Calculated properties

| Formula | Case | Method | Remark | Result |
|---|---|---|---|---|
| amorphous GaZnO_x (Ga/Zn = 1/5) | O atom (bonded to 2 Ga and 1 Zn; to 2 Ga and 2 Zn without the defect; 3.85 Å from the defect) at interstitial H (charge -1; as a hydroxyl; nearest metals Zn at 2.3 Å, Zn at 2.5 Å, Zn at 2.8 Å, Zn at 3.0 Å and Zn at 3.4 Å) | DFT (r2SCAN) | not checked against measurements; a learned potential made the glass; metals trap two of the electrons, and in HSE06 such forms are almost never as stable as charge +1; includes a lasting rearrangement of the glass; without the cell's charged background, about 0.2 eV higher per unit of positive charge; with the core hole its sign may differ | initial-state O 1s core-level shift (CLS) from the mean O binding energy in the defect-free film 0.35 eV; initial-state oxygen 1s core-electron binding energy minus that of the same atom without the defect -0.56 eV |
| interstitial fluorine in amorphous indium gallium zinc oxide (In:Ga:Zn = 3:1:1) | site where it relaxes to a fluoride ion in the -1 charge state, d(F–In) = 2.24, 2.35, 2.47 Å, EF = EC, μ_F = ½E(F2) | HSE06 (relaxed in HSE06) | a learned potential made the glass; not checked against measurements; one site in one model | formation energy in charge state -1 -3.05 eV |
| amorphous In-Ga-Zn oxide (In:Ga:Zn = 1:2:1) | Zn atom (neighbours O at 1.94, 1.95, 2.02 and 2.05 Å; nearest metal Ga at 2.97 Å; 2.21 Å from the defect) at interstitial H (charge +1; as a hydroxyl; nearest metals Zn at 2.2 Å, Zn at 2.6 Å, Ga at 2.7 Å, Ga at 2.8 Å and In at 2.9 Å) | HSE06 ΔSCF on r2SCAN geometries | not checked against measurements; a learned potential made the glass; without the cell's charged background, about 0.2 eV higher per unit of positive charge | XPS chemical shift ΔEb of the Zn 2p level relative to its mean in the defect-free film -0.05 eV |
| the reaction Ru(Me-amd)2(CO)2* → Ru(CH3NC(CH3)NCH2)(Me-amd)(CO)2* + H* on Al-terminated RuAl(100) precovered with 2.5 CH3 per nm² | 1.61 nm² cell, Me-amd: N,N'-dimethylacetamidinate | rev-vdW-DF2 | this method missed its lab check on clean surfaces' barriers; the barrier may be far too high, as the path may not begin at the reactant's lowest pose; it binds differently on the clean surface | coverage-induced shift of the transition-state energy from its clean-surface value, both relative to the gas phase -0.56 eV |
| amorphous InGaO_x (In/Ga = 1/2) | In atom (neighbours O at 2.06, 2.10, 2.14, 2.18 and 2.28 Å; nearest metal Ga at 3.06 Å; 3.8 Å from the defect) at an O vacancy holding one H (charge 0; as H on metal; the missing O was bonded to 4 In; nearest metals In at 2.0 Å, In at 2.3 Å, In at 2.4 Å, Ga at 3.4 Å and Ga at 3.6 Å) | HSE06 on r2SCAN geometries | a learned potential made the glass; it may ionize in a larger cell; this form is never the stable one in HSE06 | local s spin magnetization inside the PAW sphere 0.013 electrons; p contribution to the atom's net spin in its projector augmented-wave (PAW) sphere 0.001 electrons; d contribution to the atomic spin moment inside the PAW sphere 0.001 electrons |
| an O vacancy near the interface of SiO2 on Si(110) | 4.3 Å into the amorphous SiO2 from interface 1, at a site bonded to 2 Si | hybrid DFT (HSE06) | one site in one model; one charge is only metastable; this method missed its lab check | total mass-weighted displacement, +2/+1 3.3 amu^½ Å |
| amorphous Al2O3 with 7.2 OH per nm² | C atom (bonded to O and 3 C; one of 4 alike) of intact adsorbed Hf(OtBu)4, coverage 0.45 per nm² | r2SCAN ΔSCF on r2SCAN+rVV10 geometries | not checked against measurements; one small patch, and a learned potential made the glass; the surface is metastable, as it has a lower form; partly dissociated, with a bond stretched by over 18%; a bond of the surface opens | core-level C 1s binding-energy shift (relative to C bonded to O and 3 C in gaseous Hf(OtBu)4) -0.39 eV; initial-state part of the C 1s shift (relative to C bonded to O and 3 C in gaseous Hf(OtBu)4) 0.24 eV; final-state (screening) part of the C 1s shift (relative to C bonded to O and 3 C in gaseous Hf(OtBu)4) -0.63 eV |
| interstitial H in amorphous In-Sn oxide (In:Sn = 1:1) | charge -1, as a hydroxyl whose O is bonded to Sn at 2.11 Å, Sn at 2.25 Å, with the next O 2.05 Å from H | DFT (r2SCAN) | a learned potential made the glass; this method's wavenumbers just missed their lab check | harmonic ν(O-H) 3540 cm^-1; d(O–H) 0.976 Å; H Bader charge 0.60 e |
| gaseous GeCl3(dmae) | name: trichloro(2-dimethylaminoethoxy)germane | G0W0@ωB97X-D3(BJ)//ωB97X-D3(BJ) | - | EB of occupied level 13 (numbered from the HOMO, degenerate levels grouped) 15.2 eV; EB of occupied level 14 (numbered from the HOMO, degenerate levels grouped) 16.2 eV; EB of occupied level 15 (numbered from the HOMO, degenerate levels grouped) 16.6 eV; EB of occupied level 16 (numbered from the HOMO, degenerate levels grouped) 17.5 eV; EB of occupied level 17 (numbered from the HOMO, degenerate levels grouped) 18.2 eV |
| gas-phase ligand-exchange TS for SiCl(CH3)3 + GeH4 → SiHCl(CH3)2 + GeH3CH3 | on the singlet surface | ωB97X-D3(BJ) | - | magnitude of ν_imag 419 cm^-1; Si–Ge distance for the extra bond between the two reactants 2.71 Å; Mayer bond order of the additional Si–Ge bond between the two reactants 0.29; Hirshfeld charge of the first reactant fragment -0.06 e |
| O dangling bond with a single Si back neighbor near the interface of an amorphous SiO2 film on monolayer MoS2 | distance from interface 2 into the amorphous SiO2: 2.4 Å | TASK | one site in one model; the same calculation in HSE06 missed its lab check | ε(0/-1) − E_VBM (monolayer MoS2) 0.26 eV |
| bare Pt(111) | ordered monolayer of the alkyne C6H10 (R-C≡CH → RCC* + ½ H2, R = butyl), 4.28 molecules per nm², 2 per cell | rev-vdW-DF2 | not checked against measurements | bare-substrate work function 5.99 eV |